First-principles data

formula	symmetry	system	functional	result
VPtS3Se	Pm, #6	-	r²SCAN+rVV10	formation energy -0.7 eV/atom
Fe6CSi2	P-62m, #189	spins ferromagnetic	r²SCAN	lattice constant a 6.129 Å; lattice constant c 2.892 Å; density 7.116 g/cm³; mean distance to the nearest neighbour 2.234 Å